Calculated properties

formula	space group	case	theory	remark	result
initially bare Rh(111), after adsorbing 8.0 Br per nm²	-	reaction HBr(g) → Br(surface) + 1/2 H2(g), 0.75 nm² cell	RPBE//r2SCAN+rVV10	r2SCAN+rVV10 missed its lab check; r2SCAN+rVV10's magnetism here may be an artefact	coverage-averaged reaction energy, 0 → this coverage -0.50 eV
inward diffusion of nitrogen at the Si-terminated (021) surface of C49 TiSi2	-	axes a < c < b, the most weakly bound atom of an adsorbed layer of 4.9 N atoms/nm² (4 per cell), with the others left on the surface, from its most stable site up to 2.37 Å deep to that 2.37 to 4.73 Å deep	RPBE on rescaled rev-vdW-DF2 geometries	not checked against measurements; the real surface would probably be partly covered by its own adatoms	ZPE-uncorrected overall barrier 2.55 eV
wurtzite AlN co-doped with Ca (16.7% of cation sites) and Ti (16.7% of cation sites)	-	uniform switching path through layered-hexagonal, (0001) film, ε_biax = 0%, one quasirandom Al32Ca8Ti8N48 cell	r2SCAN meta-GGA	not checked against measurements	transition-state energy for polarization switching, relative to the initial polar state 343.7 meV per formula unit; relative energy of the reversed state (initial state = 0, dopants not redistributed) -4.3 meV per formula unit; P_sp (half the switching charge along c) 118.8 μC cm⁻²
bond scission in adsorbed Ni(CH2CHCH2) yielding Ni(CH2CHCH)* + H* on the Ni/Si termination of NiSi(010) (Miller indices for b < a < c)	-	-	harmonic transition-state theory on RPBE//rev-vdW-DF2	-	lg(k_fwd/s⁻¹) at 200 °C 4.2; lg(k_fwd/s⁻¹) at 300 °C 5.7; lg(k_fwd/s⁻¹) at 400 °C 6.7; log10 of the site-normalized backward rate constant in s⁻¹ at unit coverages, 300 °C 7.0
Co(CH2CHCH2)(CO)3(a) → Co(CH2CHCH2)(CO)2(a) + CO(a) on Si-terminated CoSi2(111) with 2.7 adsorbed N(CH3)2 per nm²	-	cell cross-section 1.49 nm^2	rev-vdW-DF2	this method missed its lab check on clean surfaces' barriers; the path may rise further; any barrier to entering the layer is left out; only an estimate, as no saddle converged	E_TS relative to the gas-phase reactant -0.33 eV
amorphous SiO2 with 4.1 OH per nm²	-	O atom (in C2H5OSi; bonded to C and Si) of the adsorbed product of the step O-H* + (O)2Si(OEt)2* → (O)3Si(OEt)* + EtOH (earlier: Si(OEt)4 binds at O-H and loses OEt as EtOH, then the grafted group loses OEt as EtOH to another O-H), coverage 0.69 per nm²	PBEsol ΔSCF on r2SCAN+rVV10 geometries	its lab check passed, but had no case like this; one small patch, and a learned potential made the glass; the surface is metastable, as it has a lower form; the product may have lower forms	BE(O 1s) relative to E_vac of the surface prior to adsorption (single-line experimental calibration) 537.87 eV; E_B(O 1s) − E_B(substrate O 1s) -0.29 eV
one lead atom on free-standing monolayer 1H-WSe2 with a vacancy of one tungsten and three of its selenium neighbours (cut from the upper face)	-	-	rev-vdW-DF2 on r2SCAN+rVV10 geometries	the same calculation in r2SCAN+rVV10 missed its lab check	E_ads at the most favorable site, referenced to the isolated atom, positive for binding 3.14 eV; ΔE_TS for atom permeation, referenced to the gas-phase atom -1.88 eV; relative energy of the deepest site (zero: adatom on pristine sheet) -2.20 eV; transition-state energy for passing through the sheet, relative to an adatom on the pristine sheet -0.94 eV
(001)-oriented polar orthorhombic Hf0.5Zr0.5O2 (space group Pca2_1) between short-circuited tantalum-terminated TaN(111) electrodes	-	8 cation planes thick, ordered alloy, rock-salt TaN strained to fit the film, abrupt single-domain model, polarization counted from cubic fluorite, with 1 O removed for each outermost cation at its top interface, polarized away from the top interface, at the interface that the polarization points toward	r2SCAN+rVV10	not checked against measurements	density of atomic contacts across the interface between film-side O and electrode-side Ta 10.1 per nm²; d_min(O_film–Ta_electrode) 1.99 Å; interatomic distance averaged over O(film)···Ta(electrode) contacts 2.12 Å; density of atomic contacts across the interface between film-side Zr and electrode-side Ta 15.1 per nm²; d_min(Zr_film–Ta_electrode) 2.90 Å; interatomic distance averaged over Zr(film)···Ta(electrode) contacts 3.32 Å
hexagonal MoP	P-6m2	free-standing 1.13 nm thick (11-20) film, slab of 7 atomic layers, ordered Cl adlayer (5.6 atoms/nm²) on the top surface, 300 K, transport along [1-100]	RPBE on rescaled r2SCAN geometries	not checked against measurements; functionals differ widely on its moments; the adsorbed atoms are so close that they probably repel and overlap	conductance per unit width in the ballistic limit (Fermi energy shifted by -0.2 eV) 3.68 G₀/nm; conductance per unit width in the ballistic limit (Fermi energy shifted by -0.1 eV) 3.67 G₀/nm; conductance per unit width in the ballistic limit (Fermi energy shifted by +0.1 eV) 4.16 G₀/nm; conductance per unit width in the ballistic limit (Fermi energy shifted by +0.2 eV) 4.14 G₀/nm
Si	-	substitutional S dopant, charge +1, spin 1/2, about Td symmetry, nucleus: Si with 4 Si at 2.36 Å, 6.59 Å from the atom with the most spin, mean of 12 alike	DD-PBE0 on HSE06 geometries	the isotropic part lacks core polarization	Fermi-contact hyperfine coupling a for silicon-29 -3.43 MHz; anisotropic HF interaction constant b for ²⁹Si (defined by A∥ = a + 2b) 0.01 MHz
4H-SiC	P63mc	As on Si's site next to Cl on C's site, 4H polytype, charge +1, spin 1/2, on the hexagonal site of C and the hexagonal site of Si, about Cs symmetry	r2SCAN on HSE06 geometries	-	summed spin population Σρ(As) 0.00 electrons; summed spin population Σρ(C) 0.26 electrons; summed spin population Σρ(Cl) 0.02 electrons; summed spin population Σρ(Si) 0.71 electrons
the gas-phase dissociation MgCp(SMe) → MgCp + SMe	-	-	CCSD(T)//ωB97X-D3(BJ)	not checked against measurements	BDE at 0 K 3.29 eV
amorphous gallium zinc oxide with an atomic Ga:Zn ratio of 5:1	-	O atom (bonded to 3 Ga; 3.00 Å from the defect) at an O vacancy (charge +2; the missing O was bonded to 3 Ga; nearest metals Ga at 2.0 Å, Ga at 2.1 Å, Ga at 2.7 Å, Ga at 2.7 Å and Zn at 3.2 Å)	r2SCAN meta-GGA	not checked against measurements; a learned potential made the glass; without the cell's charged background, about 0.2 eV higher per unit of positive charge; with the core hole its sign may differ	O 1s binding energy shift in the initial-state approximation, relative to the O mean in the pristine film 0.57 eV; O 1s BE shift (initial state only, same atom, defective minus pristine) 0.13 eV
diffusion of subsurface O toward the Si-terminated Mo3Si(110) surface	-	adsorbed oxygen at 10.3 atoms per nm² (7 per cell), only the most loosely bound atom below the surface, moving from its most favorable site between 2.15 and 4.3 Å deep to the most favorable one at most 2.15 Å deep	r2SCAN+rVV10 on rescaled rev-vdW-DF2 geometries	not checked against measurements; not the effective barrier, as the route passes a lower minimum that would trap the atom	saddle-point energy relative to the initial site, ZPE not included 0.38 eV
amorphous indium tin oxide (In:Sn = 5:1 in atomic ratio) with interstitial hydrogen	-	q = -1, H attached to an O that binds In at 2.19 Å, 2.23 Å and 2.38 Å, with the second-nearest O 1.72 Å from H	r2SCAN meta-GGA	a learned potential made the glass; this method's wavenumbers just missed their lab check	O-H stretching mode frequency (harmonic) 3215 cm⁻¹; d(O–H) 0.988 Å; QTAIM charge of H 0.62 e
Cl-terminated Si0.5Ge0.5(100)-(2×1) (one Cl per dimer atom)	-	one impact of a neutral 50 eV Ar atom, normal incidence, impact parameters 1.58 Å to Cl (1.9 Å above the surface) and 1.82 Å to Si (2.5 Å below), slab at 0 K, depth measured from the topmost host atom, positive inward	r2SCAN molecular dynamics	the slab is thin for this impact; one trajectory, not a mean	depth coordinate of the projectile at time 0.8 fs -5.21 Å; depth coordinate of the projectile at time 5 fs -4.56 Å; depth coordinate of the projectile at time 9.2 fs -3.91 Å; depth coordinate of the projectile at time 13.5 fs -3.26 Å; depth coordinate of the projectile at time 17.9 fs -2.61 Å; depth coordinate of the projectile at time 22.6 fs -1.97 Å